First-principles data

amorphous In-Ga-O with In:Ga = 2:1, In atom (bonded to 5 O; 3.76 Å from the defect) at an O vacancy holding one H (charge +1; as H on metal; the missing O was bonded to 2 In and 1 Ga; nearest metals Ga at 2.0 Å, In at 2.1 Å, In at 2.2 Å, In at 3.4 Å and In at 3.6 Å)
functional: HSE06 on r2SCAN geometries
remark: such values missed their lab check, which had only other elements; a learned potential made the glass; includes a lasting rearrangement of the glass
¹¹⁵In NQCC (C_Q): -172 MHz

amorphous In-Zn-O with In:Zn = 2:1, In atom (bonded to 4 O at 2.03 to 2.09 Å), defect-free, quenched sample 8
functional: r2SCAN with semicore states
remark: such values missed their lab check, which had only other elements; a learned potential made the glass
¹¹⁵In NQCC (C_Q): 274 MHz